Computed values

* Co8N (Fm-3m): DFT (r2SCAN) interband ε_2 at 3 eV 18, interband ε_2 at 5 eV 6.9
* Ca2Ag3AuGa4 (P-4m2, No. 115): DFT (r2SCAN) interband ε_2 at 3 eV 4.1, interband ε_2 at 5 eV 5.3
* ordered SrIn3.5Ga0.5 (P-4m2, No. 115): DFT (r2SCAN) interband ε_2 at 0.5 eV 64, interband ε_2 at 0.75 eV 27, interband ε_2 at 1 eV 20, interband ε_2 at 1.25 eV 26, interband ε_2 at 1.5 eV 29, interband ε_2 at 2 eV 26
* Sr2ZrPd3Sb4 (P-4m2): DFT (r2SCAN) interband ε_2 at 0.5 eV 25, interband ε_2 at 0.75 eV 13, interband ε_2 at 1 eV 11, interband ε_2 at 1.25 eV 11, interband ε_2 at 1.5 eV 9.7, interband ε_2 at 2 eV 11
* Mn6FeRu (Cmmm, No. 65): DFT (r2SCAN) interband ε_2 at 0.5 eV 36, interband ε_2 at 0.75 eV 39, interband ε_2 at 1 eV 42, interband ε_2 at 1.25 eV 39, interband ε_2 at 1.5 eV 31, interband ε_2 at 2 eV 28
* Y4SiPTe2 (P2/m, No. 10): r2SCAN+rVV10 interband ε_2 at 0.5 eV 1.1, interband ε_2 at 0.75 eV 0.41, interband ε_2 at 1 eV 0.89, interband ε_2 at 1.25 eV 2.8, interband ε_2 at 1.5 eV 7.0, interband ε_2 at 2 eV 9.0
* Hf6CoSn2 (P-62m, No. 189): DFT (r2SCAN) interband ε_2 at 0.5 eV 39, interband ε_2 at 0.75 eV 25, interband ε_2 at 1 eV 20, interband ε_2 at 1.25 eV 22, interband ε_2 at 1.5 eV 23, interband ε_2 at 2 eV 18
* TaFe (Pm-3m, No. 221): DFT (r2SCAN) interband ε_2 at 0.5 eV 22, interband ε_2 at 0.75 eV 23, interband ε_2 at 1 eV 26, interband ε_2 at 1.25 eV 30, interband ε_2 at 1.5 eV 27, interband ε_2 at 2 eV 24
* Ca2Ag3Zn4In (P-4m2): DFT (r2SCAN) interband ε_2 at 0.5 eV 126, interband ε_2 at 0.75 eV 53, interband ε_2 at 1 eV 26, interband ε_2 at 1.25 eV 22, interband ε_2 at 1.5 eV 20, interband ε_2 at 2 eV 7.3
* Sr2P3 (Pnna, No. 52): DFT (r2SCAN) interband ε_2 at 0.5 eV 18, interband ε_2 at 0.75 eV 7.0, interband ε_2 at 1 eV 3.4, interband ε_2 at 1.25 eV 2.5, interband ε_2 at 1.5 eV 3.3, interband ε_2 at 2 eV 6.8
* MgHfNi2 (Fm-3m, No. 225): DFT (r2SCAN) interband ε_2 at 3 eV 14, interband ε_2 at 5 eV 10
* CaCo2Si (R-3m, No. 166): DFT (r2SCAN) interband ε_2 at 3 eV 9.8, interband ε_2 at 5 eV 4.5
* MgAuZnGa (R3m, No. 160): DFT (r2SCAN) interband ε_2 at 0.5 eV 23, interband ε_2 at 0.75 eV 29, interband ε_2 at 1 eV 29, interband ε_2 at 1.25 eV 21, interband ε_2 at 1.5 eV 17, interband ε_2 at 2 eV 14
* NiCu2Au (Pmmm): DFT (r2SCAN) interband ε_2 at 3 eV 9.0, interband ε_2 at 5 eV 5.8
* ScMg3In4 (I4/mmm, No. 139): DFT (r2SCAN) interband ε_2 at 0.5 eV 80, interband ε_2 at 0.75 eV 47, interband ε_2 at 1 eV 57, interband ε_2 at 1.25 eV 42, interband ε_2 at 1.5 eV 42, interband ε_2 at 2 eV 31
* SrCuAuSn2 (I-4m2, No. 119): DFT (r2SCAN) interband ε_2 at 3 eV 15, interband ε_2 at 5 eV 5.9